Simulation summary

r²SCAN on r²SCAN+rVV10 geometries predicts that a C atom (in C4H11OSi; bonded to 3 H and Si; one of 2 alike) of the adsorbed product of the step O-H* + SiMe3(OEt) → O-SiMe2(OEt)* + CH4 on amorphous SiO2 with a surface OH density of 4.1 nm⁻² (adsorption density 0.69 nm⁻²) (remark: one small patch, and a learned potential made the glass; the surface is metastable, as it has a lower form; the product may have lower forms) has an initial-state Bader charge of C (no core hole) of -0.76 e, a net Bader charge of the core-ionized carbon atom, core-hole charge included of -1.39 e, an increase in the adsorbate's Bader electron population with the core hole (an overestimate of the charge transfer) of 0.08 and a CLS_max − CLS_min for C 1s over like atoms (initial state) of 0.07 eV.